First-principles data

| Crystal | Symmetry | Theory | Result |
|---|---|---|---|
| Sn₄AgCu₃Sr₂ | P4̄m2 | r²SCAN | minimum Cu–Sn interatomic distance 2.59 angstrom; minimum Ag–Sn interatomic distance 2.71 angstrom; minimum Sr–Sn interatomic distance 3.46 angstrom |
| AmCuCsS₃ | Cmcm | r2SCAN+rVV10 | minimum Cu–S interatomic distance 2.27 angstrom; minimum Am–S interatomic distance 2.69 angstrom; minimum Cs–S interatomic distance 3.48 angstrom |